Calculated properties

Compound	Space group	Method	Volume [Å³ per atom]
triclinic LiLaIrO5	P-1	r²SCAN	11.6